Computed values

We ran HSE06 on neutral interstitial Si in NpSi2 (C2/c) (24-atom cell, Si-rich) (remark: doubtful: it includes the strain energy of another functional's geometry) and found that its formation energy is 3.06 eV.
When a neutral vacant As site (site 3 of 5) in Ga4BAs5 (R3m) (70-atom cell) is calculated with GGA-PBEsol (remark: doubtful: the moment doesn't fit the electron count, so bands are partly filled on this k-mesh), the calculated energy gap between occupied and unoccupied states is 0.000 eV.
When Al at the Ti position in osbornite (TiN) (1 in 16) is calculated with vdW-DF3-opt2, the density of states within about 0.4 eV of the Fermi energy is 0.391 states/eV per atom.
When As at the Se position in YSeF (P-6m2) (5.56% As) is calculated with r2SCAN0 (remark: doubtful: the result may have an error that comes from the set-up or the analysis), the calculated maximum bandgap in the neighbourhood of the Fermi energy is 1.748 eV.